| compound | system | theory | remark | base-10 logarithm of the unimolecular rate constant from the adsorbed state in s⁻¹ at 250 °C |
|---|---|---|---|---|
| amorphous SiO<sub>2</sub> with 4.1 OH/nm² | reaction Mo(CO)6 → Mo(CO)5* + CO at a full inhibitor layer of trimethoxy(propyl)silane (bound by Si(nPr)(OMe)3 + H* → SiC5H13O2* + CH4O; 2.8 per nm²), 1.45 nm² slab cell, gas phase at 10 Pa | transition-state theory on ωB97M-V//r2SCAN+rVV10 | not checked against measurements; from a constrained structure, not a true saddle; one patch of a glass that a learned potential made; the slab has a lower form; with estimated vibrations | -22.6 |